Crystal; Space group; System; Theory; Remark; Result
the coincidence interface of RuAl(110) with Ta-terminated WC-type TaN(0001); -; matched at 6:10 surface cells, rotated by 24.7°, TaN strained by 1.6% and -0.5%; DFT (r2SCAN); "not checked against measurements; an idealized interface"; work of cleaving inside the RuAl, leaving its interfacial layer attached 4.23 J/m²
bare Cu(111); -; "C atom (bonded to 2 F and C, and to Cu of the surface; one of 2 alike) of intact adsorbed C2F4, coverage 1.14 per nm²"; r2SCAN on r2SCAN+rVV10 geometries; -; "Bader charge of C (ground state) 0.94 e; Bader charge of C (with the core hole, counting its charge) 0.21 e; adsorbate's gain of Bader electrons with the core hole (which overstates the charge transfer) 0.81"
Zr2Si; #140; N in an interstitial position (N_i); RPBE; not checked against measurements; "formation energy relative to that of N's most stable site (extreme Zr-rich limit, where a native defect costs no energy) 0.18 eV; formation energy relative to that of N's most stable site (extreme Si-rich limit, where a native defect costs no energy) 0.00 eV; formation energy relative to that of N's most stable site (chemical potentials midway between their two extremes) 0.00 eV"
gaseous NiCl2(C2H4)⁻; -; anion of: dichloro(ethylene)nickel; ωB97M-V//ωB97X-D3(BJ); -; ground-state spin multiplicity 2